Relaxed structures from a DFT study of GaEt3 adsorbed on α-cristobalite SiO2(101) with 4.9 F per nm²

They can include metastable forms and reference structures, such as a clean host or a free molecule. Learned potentials proposed many of the starting structures, and made any amorphous part.

A slab (C6F8GaH23O56Si32), relaxed in r2SCAN+rVV10 with the first 40 atoms held:
126
Lattice="12.8567 0 0 -2.0524 12.6918 0 0 0 29" pbc="T T F"
H 7.08 2.814 5
H 3.353 5.987 5
H -0.375 9.16 5
H 8.755 12.333 5
H 1.73 0.184 5.474
H 10.859 3.357 5.474
H 7.132 6.53 5.474
H 3.405 9.703 5.474
O 5.86 1.102 6.332
O 2.133 4.275 6.332
O 11.262 7.448 6.332
O 7.535 10.621 6.332
Si 6.589 2.542 6.355
Si 2.862 5.715 6.355
Si -0.866 8.888 6.355
Si 8.264 12.061 6.355
Si 2.254 0.294 6.843
O 9.267 0.518 6.773
Si 11.383 3.467 6.843
O 5.539 3.691 6.773
Si 7.656 6.64 6.843
O 1.812 6.864 6.773
Si 3.929 9.813 6.843
O 10.941 10.037 6.773
O 0 2.816 6.898
O 9.129 5.989 6.898
O 5.402 9.162 6.898
O 1.675 12.335 6.898
Si 5.232 0.017 7.345
O 2.383 1.84 7.29
Si 1.505 3.19 7.345
O 11.512 5.013 7.29
Si 10.634 6.363 7.345
O 7.785 8.186 7.29
Si 6.907 9.536 7.345
O 4.058 11.358 7.29
O 7.806 2.577 7.414
O 4.078 5.75 7.414
O 0.351 8.923 7.414
O 9.48 12.096 7.414
Si 9.104 1.718 7.847
Si 5.376 4.891 7.845
Si 1.649 8.065 7.846
Si 10.779 11.239 7.843
O 10.408 2.674 7.865
O 6.68 5.847 7.866
O 2.953 9.019 7.865
O -0.774 12.193 7.865
O 5.263 0.641 8.836
O 1.53 3.817 8.835
O 10.665 6.991 8.835
O 6.933 10.168 8.832
O 8.908 1.126 9.334
O 5.176 4.296 9.33
O 1.449 7.472 9.331
O 10.577 10.647 9.328
Si 4.708 0.358 10.325
O 0.241 2.09 10.309
Si 0.975 3.53 10.323
O 9.373 5.258 10.301
Si 10.112 6.694 10.32
O 5.633 8.443 10.3
Si 6.37 9.88 10.315
O 1.922 11.611 10.316
O 3.661 1.514 10.735
O -0.077 4.678 10.742
O 9.052 7.839 10.737
O 5.331 11.034 10.74
Si 9.512 1.27 10.829
Si 5.782 4.444 10.822
Si 2.054 7.612 10.825
Si -1.665 10.793 10.816
O 10.982 0.612 10.9
O 7.253 3.784 10.893
O 3.526 6.955 10.892
O -0.196 10.133 10.881
O 5.928 5.998 11.239
Si 12.491 0.987 11.316
O 9.652 2.822 11.255
Si 8.762 4.158 11.307
Si 5.035 7.332 11.303
O 2.195 9.163 11.256
Si 1.31 10.503 11.315
O -1.53 12.34 11.254
O 5.919 0.398 11.39
O 2.19 3.568 11.383
O 11.318 6.736 11.388
O 7.589 9.905 11.374
O 8.523 0.493 11.831
Si 3.497 2.722 11.796
O 4.796 3.669 11.829
Si -0.232 5.888 11.804
O 1.076 6.82 11.824
Si 8.901 9.068 11.766
O 10.205 9.997 11.807
Si 5.171 12.242 11.803
F 12.544 1.577 12.771
F 8.801 4.752 12.763
F 5.086 7.912 12.763
F 1.344 11.087 12.773
F 3.293 2.137 13.234
F -0.438 5.304 13.241
F 8.704 8.497 13.226
F 4.969 11.653 13.24
H -0.787 8.771 13.368
H 8.211 11.425 13.475
H 10.652 11.329 14.197
H 10.722 0.242 14.253
H 0.38 7.932 14.391
C -0.476 8.615 14.406
C 8.552 11.858 14.421
H -0.111 9.579 14.77
H 10.87 7.125 14.872
C 9.841 11.202 14.921
H 7.732 11.73 15.13
H 7.868 6.737 15.218
C 11.226 8.087 15.257
Ga 9.672 9.294 15.428
H 7.164 9.118 15.776
H 10.182 11.719 15.826
C 7.87 7.119 16.242
H 11.58 7.869 16.272
C 8.016 8.641 16.272
H 6.943 6.781 16.714
H 8.696 6.626 16.761
H 7.989 9.004 17.306

A slab (C6F8GaH23O56Si32), relaxed in r2SCAN+rVV10 with the first 40 atoms held:
126
Lattice="12.8567 0 0 -2.0524 12.6918 0 0 0 29" pbc="T T F"
H 7.08 2.814 5
H 3.353 5.987 5
H -0.375 9.16 5
H 8.755 12.333 5
H 1.73 0.184 5.474
H 10.859 3.357 5.474
H 7.132 6.53 5.474
H 3.405 9.703 5.474
O 5.86 1.102 6.332
O 2.133 4.275 6.332
O 11.262 7.448 6.332
O 7.535 10.621 6.332
Si 6.589 2.542 6.355
Si 2.862 5.715 6.355
Si -0.866 8.888 6.355
Si 8.264 12.061 6.355
Si 2.254 0.294 6.843
O 9.267 0.518 6.773
Si 11.383 3.467 6.843
O 5.539 3.691 6.773
Si 7.656 6.64 6.843
O 1.812 6.864 6.773
Si 3.929 9.813 6.843
O 10.941 10.037 6.773
O 0 2.816 6.898
O 9.129 5.989 6.898
O 5.402 9.162 6.898
O 1.675 12.335 6.898
Si 5.232 0.017 7.345
O 2.383 1.84 7.29
Si 1.505 3.19 7.345
O 11.512 5.013 7.29
Si 10.634 6.363 7.345
O 7.785 8.186 7.29
Si 6.907 9.536 7.345
O 4.058 11.358 7.29
O 7.806 2.577 7.414
O 4.078 5.75 7.414
O 0.351 8.923 7.414
O 9.48 12.096 7.414
Si 9.105 1.72 7.843
Si 5.376 4.892 7.845
Si 1.649 8.064 7.845
Si 10.778 11.237 7.847
O 10.408 2.674 7.866
O 6.68 5.847 7.865
O 2.953 9.019 7.866
O -0.774 12.192 7.865
O 5.26 0.639 8.838
O 1.534 3.813 8.837
O 10.659 6.988 8.835
O 6.939 10.164 8.833
O 8.906 1.13 9.329
O 5.174 4.299 9.33
O 1.445 7.469 9.329
O 10.577 10.647 9.333
Si 4.683 0.358 10.318
O 0.224 2.097 10.307
Si 0.969 3.532 10.322
O 9.355 5.27 10.309
Si 10.097 6.706 10.322
O 5.62 8.437 10.286
Si 6.369 9.868 10.311
O 1.88 11.62 10.299
O 3.651 1.523 10.731
O -0.074 4.694 10.728
O 9.051 7.862 10.734
O 5.315 11.024 10.714
Si 9.505 1.282 10.823
Si 5.773 4.45 10.826
Si 2.044 7.62 10.824
Si -1.688 10.794 10.832
O 10.971 0.618 10.908
O 7.242 3.788 10.901
O 3.513 6.957 10.902
O -0.219 10.129 10.916
O 5.917 6.003 11.245
O 2.189 9.175 11.237
Si 12.481 0.994 11.318
O 9.639 2.829 11.258
Si 8.749 4.167 11.318
Si 5.024 7.337 11.302
Si 1.294 10.508 11.309
O -1.542 12.346 11.255
O 5.887 0.37 11.396
O 2.172 3.562 11.396
O 11.307 6.74 11.388
O 7.566 9.898 11.387
O 8.502 0.494 11.804
Si 3.486 2.724 11.8
O 4.777 3.681 11.825
Si -0.241 5.896 11.795
O 1.055 6.848 11.83
Si 8.882 9.064 11.801
O 10.177 10.014 11.829
Si 5.162 12.237 11.763
F 12.538 1.588 12.771
F 8.797 4.759 12.772
F 5.076 7.934 12.756
F 1.362 11.089 12.768
F 3.297 2.13 13.236
F -0.44 5.303 13.23
F 8.68 8.472 13.236
F 5.002 11.634 13.214
H 7.016 2.224 13.396
H 8.04 11.54 13.376
H 9.513 12.126 14.147
H 9.731 1.2 14.233
C 8.464 11.867 14.329
C 6.835 2.511 14.437
H 6.049 3.272 14.422
H 7.749 2.995 14.791
C 9.72 0.342 14.914
H 5.54 0.837 14.935
H 8.459 10.998 14.992
H 3.474 10.505 15.221
C 6.463 1.303 15.298
Ga 5.805 12.599 15.429
H 5.944 10.08 15.658
H 10.21 0.697 15.829
C 3.894 10.506 16.23
C 5.386 10.841 16.214
H 6.232 1.632 16.318
H 3.695 9.521 16.663
H 3.324 11.237 16.809
H 5.793 10.811 17.232

A slab (C6F8GaH23O56Si32), relaxed in r2SCAN+rVV10 with the first 40 atoms held:
126
Lattice="12.8567 0 0 -2.0524 12.6918 0 0 0 29" pbc="T T F"
H 7.08 2.814 5
H 3.353 5.987 5
H -0.375 9.16 5
H 8.755 12.333 5
H 1.73 0.184 5.474
H 10.859 3.357 5.474
H 7.132 6.53 5.474
H 3.405 9.703 5.474
O 5.86 1.102 6.332
O 2.133 4.275 6.332
O 11.262 7.448 6.332
O 7.535 10.621 6.332
Si 6.589 2.542 6.355
Si 2.862 5.715 6.355
Si -0.866 8.888 6.355
Si 8.264 12.061 6.355
Si 2.254 0.294 6.843
O 9.267 0.518 6.773
Si 11.383 3.467 6.843
O 5.539 3.691 6.773
Si 7.656 6.64 6.843
O 1.812 6.864 6.773
Si 3.929 9.813 6.843
O 10.941 10.037 6.773
O 0 2.816 6.898
O 9.129 5.989 6.898
O 5.402 9.162 6.898
O 1.675 12.335 6.898
Si 5.232 0.017 7.345
O 2.383 1.84 7.29
Si 1.505 3.19 7.345
O 11.512 5.013 7.29
Si 10.634 6.363 7.345
O 7.785 8.186 7.29
Si 6.907 9.536 7.345
O 4.058 11.358 7.29
O 7.806 2.577 7.414
O 4.078 5.75 7.414
O 0.351 8.923 7.414
O 9.48 12.096 7.414
Si 9.105 1.72 7.843
Si 5.377 4.891 7.847
Si 1.649 8.064 7.845
Si 10.779 11.238 7.846
O 10.409 2.674 7.866
O 6.68 5.847 7.865
O 2.953 9.02 7.865
O -0.774 12.192 7.865
O 5.258 0.648 8.832
O 1.536 3.814 8.836
O 10.659 6.99 8.835
O 6.938 10.163 8.835
O 8.902 1.128 9.327
O 5.18 4.299 9.333
O 1.449 7.468 9.329
O 10.578 10.645 9.331
Si 4.695 0.36 10.315
O 0.249 2.09 10.315
Si 0.981 3.53 10.325
O 9.371 5.261 10.306
Si 10.104 6.701 10.322
O 5.646 8.429 10.3
Si 6.384 9.866 10.32
O 1.906 11.614 10.299
O 3.655 1.513 10.74
O -0.067 4.685 10.736
O 9.052 7.849 10.742
O 5.323 11.01 10.738
Si 9.517 1.273 10.816
Si 5.784 4.442 10.828
Si 2.055 7.616 10.822
Si -1.674 10.784 10.825
O 10.986 0.615 10.88
O 7.255 3.784 10.899
O 3.525 6.956 10.893
O -0.201 10.128 10.892
O 2.201 9.17 11.239
Si 12.492 0.984 11.314
O 9.651 2.82 11.255
Si 8.764 4.159 11.315
O 5.924 5.994 11.255
Si 5.035 7.33 11.307
Si 1.307 10.504 11.303
O -1.533 12.335 11.257
O 5.914 0.385 11.373
O 2.192 3.57 11.39
O 11.319 6.739 11.383
O 7.591 9.908 11.388
O 8.53 0.476 11.806
Si 3.496 2.721 11.803
O 4.796 3.665 11.83
Si -0.231 5.893 11.796
O 1.068 6.84 11.828
Si 8.897 9.059 11.803
O 10.205 9.991 11.823
Si 5.174 12.24 11.766
F 12.526 1.57 12.771
F 8.818 4.752 12.769
F 5.074 7.924 12.762
F 1.359 11.086 12.762
F 3.295 2.133 13.24
F -0.434 5.309 13.234
F 8.691 8.475 13.241
F 4.976 11.67 13.226
H 6.553 1.921 13.449
H 8.35 11.956 13.362
H 8.986 1.826 14.19
H 7.001 3.428 14.236
C 6.885 2.351 14.399
H 9.514 11.114 14.386
C 8.66 11.799 14.4
H 11.079 0.07 14.765
C 8.171 1.697 14.909
H 7.145 10.312 14.865
H 6.058 2.219 15.101
H 4.147 9.924 15.229
C 7.503 11.273 15.25
Ga 5.951 12.483 15.421
H 8.506 2.217 15.816
H 3.444 12.308 15.774
C 4.15 10.311 16.251
H 7.856 11.054 16.265
C 4.297 11.834 16.272
H 3.223 9.977 16.726
H 4.977 9.822 16.772
H 4.272 12.204 17.304

A slab (C6F8GaH23O56Si32), relaxed in r2SCAN+rVV10 with the first 40 atoms held:
126
Lattice="12.8567 0 0 -2.0524 12.6918 0 0 0 29" pbc="T T F"
H 7.08 2.814 5
H 3.353 5.987 5
H -0.375 9.16 5
H 8.755 12.333 5
H 1.73 0.184 5.474
H 10.859 3.357 5.474
H 7.132 6.53 5.474
H 3.405 9.703 5.474
O 5.86 1.102 6.332
O 2.133 4.275 6.332
O 11.262 7.448 6.332
O 7.535 10.621 6.332
Si 6.589 2.542 6.355
Si 2.862 5.715 6.355
Si -0.866 8.888 6.355
Si 8.264 12.061 6.355
Si 2.254 0.294 6.843
O 9.267 0.518 6.773
Si 11.383 3.467 6.843
O 5.539 3.691 6.773
Si 7.656 6.64 6.843
O 1.812 6.864 6.773
Si 3.929 9.813 6.843
O 10.941 10.037 6.773
O 0 2.816 6.898
O 9.129 5.989 6.898
O 5.402 9.162 6.898
O 1.675 12.335 6.898
Si 5.232 0.017 7.345
O 2.383 1.84 7.29
Si 1.505 3.19 7.345
O 11.512 5.013 7.29
Si 10.634 6.363 7.345
O 7.785 8.186 7.29
Si 6.907 9.536 7.345
O 4.058 11.358 7.29
O 7.806 2.577 7.414
O 4.078 5.75 7.414
O 0.351 8.923 7.414
O 9.48 12.096 7.414
Si 9.104 1.718 7.845
Si 5.377 4.891 7.845
Si 1.649 8.066 7.843
Si 10.778 11.237 7.846
O 10.408 2.673 7.866
O 6.68 5.848 7.866
O 2.955 9.018 7.866
O -0.774 12.192 7.865
O 5.259 0.644 8.835
O 1.534 3.816 8.835
O 10.664 6.993 8.833
O 6.942 10.165 8.834
O 8.902 1.12 9.329
O 5.177 4.298 9.329
O 1.438 7.476 9.327
O 10.58 10.641 9.332
Si 4.705 0.348 10.322
O 0.252 2.082 10.307
Si 0.986 3.522 10.324
O 9.386 5.257 10.303
Si 10.116 6.699 10.322
O 5.661 8.425 10.292
Si 6.389 9.87 10.319
O 1.924 11.597 10.298
O 3.649 1.489 10.75
O -0.07 4.665 10.746
O 9.062 7.843 10.746
O 5.333 11.012 10.74
Si 9.513 1.26 10.82
Si 5.79 4.427 10.821
Si 2.051 7.614 10.815
Si -1.669 10.781 10.825
O 10.985 0.602 10.882
O 7.267 3.785 10.879
O 3.526 6.959 10.858
O -0.197 10.124 10.893
O 9.658 2.81 11.246
Si 12.492 0.978 11.305
Si 8.775 4.152 11.303
O 5.916 5.98 11.256
Si 5.033 7.318 11.275
O 2.198 9.16 11.259
Si 1.311 10.501 11.309
O -1.529 12.332 11.253
O 5.922 0.381 11.382
O 2.203 3.561 11.382
O 11.33 6.735 11.382
O 7.597 9.902 11.386
O 8.53 0.475 11.824
Si 3.502 2.707 11.805
O 4.824 3.62 11.817
Si -0.227 5.881 11.798
O 1.077 6.819 11.814
Si 8.903 9.055 11.802
O 10.204 9.998 11.829
Si 5.174 12.226 11.795
F 5.065 7.93 12.737
F 12.524 1.561 12.765
F 8.816 4.731 12.763
F 1.355 11.102 12.76
F 3.294 2.127 13.244
F -0.432 5.311 13.242
F 8.692 8.478 13.243
F 4.971 11.642 13.235
H 2.944 5.702 13.289
H 6.878 6.278 14.025
H 4.213 4.843 14.148
H 1.137 7.991 14.117
C 3.38 5.541 14.28
H 3.219 9.489 14.27
H 1.942 3.974 14.826
Ga 4.079 7.257 15
C 1.393 8.579 15.002
H 0.817 9.509 14.957
C 6.829 6.224 15.116
C 2.897 8.838 15.094
C 2.322 4.927 15.207
H 1.463 5.589 15.331
H 6.467 5.224 15.368
H 7.858 6.298 15.479
H 6.332 8.306 15.482
C 5.923 7.312 15.693
H 1.028 8.018 15.865
H 3.133 9.402 16.001
H 2.726 4.729 16.204
H 5.889 7.238 16.786
